DFT results

Compound & Symmetry & System & Method & Work function [eV] \\
\hline
Pd$_8$Au$_2$Te (palladium gold telluride) & C2/m, No. 12 & (110) surface plane, 3.9 Å film & optB88-vdW & 5.22 \\